Calculated properties

Within r2SCAN+rVV10, an F atom (bonded to W; accepting 2 H bonds from O) of intact adsorbed WF6 on β-Si3N4(0001) with 6.0 OH and 6.0 NH per nm² (coverage 0.67 per nm²) (remark: the surface is metastable, as it has a lower form; a bond of the surface opens) is found to have a F–W bond length of 2.03 Å, a closest H···acceptor contact distance in hydrogen bonds received from O–H groups of 1.76 Å and a vertical distance above the highest heavy atom of the adsorbate-free surface of 0.9 Å.

An F atom (in CH3F4W; bonded to W; accepting an H bond from O; one of 4 alike) of the adsorbed product of the step O-WF5* + AlMe3 → O-WMeF4* + AlMe2F (earlier: WF6 binds at O-H and loses F as HF) on hydroxylated α-cristobalite SiO2(101) (single silanols, 4.9 OH/nm²) (0.61 nm⁻² coverage) was studied in r2SCAN+rVV10 (remark: the product may have lower forms), where its F–W bond length equals 1.90 Å, its acceptor···H separation in the H bond accepted from O–H equals 1.99 Å and its vertical distance above the highest heavy atom of the adsorbate-free surface equals 1.9 Å.

An F atom (in F5W; bonded to W, and to Zn of the surface) of the adsorbed product of the step WF6 → WF5* + F* on unfunctionalized (10-10) face of ZnO in the wurtzite structure (0.75 nm⁻² coverage) was studied in r2SCAN+rVV10 (remark: the product may have lower forms), where its F–W bond length equals 1.95 Å, its interatomic distance of the F-Zn bond (adsorbate to substrate) equals 2.09 Å and its vertical distance above the highest heavy atom of the adsorbate-free surface equals 1.7 Å.